First-principles data

orthorhombic TaNi<sub>3</sub>(0 0 1) (No. 59), 9.0 Å slab by GGA-PBEsol => surface energy 2.88 J/m2
rutile-type magnesium difluoride(1 0 0), 9.4 Å slab by PBEsol+D3 => surface energy 1.03 J/m2
W3Ni (Pm-3m), (111) surface, 6.7 Å film by EAM (force field) => surface energy 2.08 J/m2
argutite (germanium(IV) oxide), (1 1 0) surface plane, 15.6 Å slab by r2SCAN meta-GGA => surface energy 1.20 J/m2